DFT results

crystal	space group	case	theory	remark	result	experiment
FeZn3Te4	P-42m	-	DFT (PBEsol)	-	elastic constant C33 66.99 GPa; elastic constant C44 28.52 GPa; ω_max(Γ) of the simulation cell 222.4 cm^-1; maximum site-projected spin moment 3.085 μ_B; ν_VRH 0.316; aggregate compressional wave velocity V_P 3.690 km s⁻¹	-
CdSnS2	C2/m	+2.4% (001) biaxial strain	M06-HF	-	calculated band gap E_g 3.79 eV	-
BaCu	R-3m	-	r2SCAN meta-GGA	-	E_f -0.04 eV per atom	-
Ti2Ge5C7	R3m	on the lattice of Ti2Si5C7	HSE06 hybrid DFT	-	lowest optical phonon frequency at Γ (imaginary shown as negative) 43.65 cm^-1	-
SnPt3O8	C2/m	-	PET-OMAD-S (machine-learned potential)	-	compression modulus 201 GPa	-
Hg2MgSTe2	Cm	-	r2SCAN meta-GGA	-	E_f -0.52 eV per atom	-
MgCdVO4	Cm	-	DFT (PBEsol)	-	V/N 12.2 Å³/atom	-
Zn2RhCu	P4mm	-	PET-OMat-S (machine-learned potential)	without LO-TO splitting	highest-frequency Γ mode without LO–TO splitting 209 cm^-1	-
ZnGa4P4S	R3m	-	PET-OMAD-S (machine-learned potential)	-	polycrystalline shear modulus in the Voigt-Reuss-Hill approximation 43.20 GPa; Young's modulus (Voigt–Reuss–Hill average) 109.2 GPa; elastic constant C11 143.2 GPa; elastic constant C12 48.34 GPa; elastic constant C13 39.37 GPa; elastic constant C33 153.5 GPa	-
Al2Se5	C2/m	-3% uniaxial strain along [010], other dimensions held	rVV10	-	energy difference ΔE with respect to the unstrained lattice 6.832 meV per atom; uniaxial stress (tension positive) -2.932 GPa	-
InAl6Sb3As4	C2/m	at 8 GPa	DFT (PBEsol)	without LO-TO splitting	highest-frequency Γ mode without LO–TO splitting 314 cm^-1	-
Sr2PdAl	R3m	-	HISS+SOC	-	calculated band gap E_g 0.00 eV	-
ZnAl4P4S	R3m	-	MACE-MPA-0 (machine-learned potential)	-	lowest optical phonon frequency at Γ (imaginary shown as negative) 58.59 cm^-1	-
IrAl5	Pmmm	-	DFT (PBEsol)	-	V/N 15.0 Å³/atom	-
SrAgIn	Imm2	-	r2SCAN meta-GGA	-	V/N 27.6 Å³/atom	-
TaVMoP3	Cm	-	PET-MAD-S 1.6 (machine-learned potential)	-	E_f -0.85 eV per atom	-
RuAl2	Pnma	-	r2SCAN meta-GGA	without LO-TO splitting	highest-frequency Γ mode without LO–TO splitting 436 cm^-1	-
Sr2PtCu	R3m	-	HSE06 hybrid DFT	without LO-TO splitting	highest-frequency Γ mode without LO–TO splitting 181 cm^-1	-
aluminum(III) oxide	P6_3/mmc	at 4 GPa	r2SCAN meta-GGA	-	cell parameter a 2.992 Å; c-axis lattice parameter 11.44 Å; mass density 3.818 g/cm³; average nearest-neighbor distance 1.854 Å; minimum first-shell distance around Al 1.727 Å; largest Al–ligand distance in the first coordination shell 1.965 Å	Al2O3 (χ, P63/mmc) at ambient pressure: a = 5.63 Å, density 3.35 g/cm³
ruthenium tetraoxide	I-42m	at 3 GPa	DFT-LDA	without LO-TO splitting	highest-frequency Γ mode without LO–TO splitting 971 cm^-1	-
Ti2NbGa	Fm-3m	-	rMS-RPBEl	-	V/N 16.4 Å³/atom	-
CaSn2	P-3m1	[11-20] axis strained by +4.5%, remaining dimensions unchanged	DFT (PBEsol)	-	lowest optical phonon frequency at Γ (imaginary shown as negative) 113.6 cm^-1	-
TaIr2In	Fm-3m	-	r2SCAN meta-GGA	-	calculated band gap E_g 0.00 eV	-
In5Ga2P5As2	R3m	-	DFT (PBEsol)	-	compression modulus 67 GPa	-